formula & symmetry & case & functional & surface energy γ [J/m2] \\
\hline
(110) Tl$_5$Te$_2$Cl surface & I4/mcm, #140 & top layer a half-occupied layer of Tl$_4$Te$_2$, then 2 Tl & r2SCAN+rVV10 & 0.36 \\
Ba3MnSb2O9 & C2/c & (110) surface, ending in half a plane of Ba2Mn2 over O & r2SCAN+U & 0.92 \\
(11-2) PtY$_6$Se$_2$S$_3$ surface & C2/m, #12 & top layer PtY6Se2S3, then PtY6Se2S3 & r²SCAN & 0.74 \\
(100) Rh$_5$Ge$_3$ surface & Pbam, #55 & top layer 2 Rh, then Ge & r²SCAN & 1.58 \\
(0001) Al$_2$Pt$_3$Zr surface & P6$_3$/mmc, #194 & top layer a half-occupied layer of Pt, then Al & r²SCAN & 1.78 \\
U2Ir2Sn & P4/mbm & (201) surface, ending in Ir over U & r²SCAN & 1.25 \\
(010) Rb$_2$Ni(H$_2$P$_2$O$_7$)$_2$·2H$_2$O surface & P-1, #2 & top layer a half-occupied layer of O, then H and O & r2SCAN+U & 0.28 \\
(110) SnGe$_2$O$_6$ surface & C2/c, #15 & top layer O, then O and Sn & r²SCAN & 0.94 \\
(110) Sn$_4$Pt surface & Ccce, #68 & top layer Sn, then Sn and Pt & r²SCAN & 0.64 \\
chalcopyrite CdGeP2 & I-42d & (101) surface, ending in half a plane of P over Cd & r²SCAN & 0.84 \\
(11-20) GaZn$_2$PtSc$_4$ surface & R-3m, #166 & top layer GaZn2PtSc4, then GaZn2PtSc4 & r²SCAN & 1.38 \\
MgZnO2 & I-42d & (110) surface, ending in MgZnO2 over MgZnO2 & r²SCAN & 1.34 \\